First-principles data

crystal	space group	system	method	remark	specific surface energy [J m⁻²]
tetragonal Pt9WMg2	P4/mmm	(111) face	DFT (r2SCAN)	-	2.14
monoclinic MgBi4O9	P2/c	(11-2) face	DFT (r2SCAN)	-	0.69
tetragonal TiSb2	I4/mcm	(312) face	DFT (r2SCAN)	-	0.91
monoclinic Mg3CaGeN4	Cm	(40-3) face	DFT (r2SCAN)	may be polar	1.61
tetragonal CdPd5P	P4/mmm	(112) face	DFT (r2SCAN)	-	1.33
Y6Te2S	P21/c	(10-4) surface	DFT (r2SCAN)	-	0.83
hexagonal ZnSc6Te2	P-62m	(10-10) face	DFT (r2SCAN)	-	0.93
orthorhombic GaLi3Cs2O4	Ibam	(001) face	DFT (r2SCAN)	-	0.27